Computed values

Au2Ga8Pd3 [Cmmm, #65] by r2SCAN => calculated energy gap including spin-orbit interaction 0.00 eV
IrLa3Pd [C2/m, #12] by r2SCAN => absorption cross section per unit volume of a small sphere in water from 400 to 700 nm 18 μm²/μm³, absorption cross section per unit volume of a small sphere in water from 700 to 1350 nm 7.0 μm²/μm³
GaIr2Mo [P4/mmm, #123] by r2SCAN => V/N 14.3 Å³/atom
Mg2Sb2Zn [Ibam, #72] by r2SCAN => shear modulus μ 23.4 GPa, Young's modulus E 60.5 GPa, transverse contraction ratio 0.29, density ρ 4.96 g/cm3, modulus of hydrostatic compression 48.4 GPa, universal elastic anisotropy (A_U) 0.98
ordered Mg0.9375Zn0.0625 [P-6m2, #187] by r2SCAN => interband imaginary permittivity ε″ at 0.5 eV 76, interband imaginary permittivity ε″ at 0.75 eV 108, interband imaginary permittivity ε″ at 1 eV 110, interband imaginary permittivity ε″ at 1.25 eV 52, interband imaginary permittivity ε″ at 1.5 eV 25, interband imaginary permittivity ε″ at 2 eV 8.4
AgNbS2 [P63/mmc] by r2SCAN => D(E_F) 0.086 per eV per atom
AgBr6Rb2Tl3 [C2/m, #12] by r2SCAN+rVV10 => energy above hull (E_hull) 48 meV atom⁻¹, crystal binding energy relative to isolated atoms 2.90 eV/atom, density ρ 5.50 g/cm3, heat of formation with spin-orbit effects included -1.126 eV/atom
GaMg4Sn2 [I4/mmm, #139] by r2SCAN => ε′(633 nm) -12, imaginary permittivity ε″ at 633 nm 33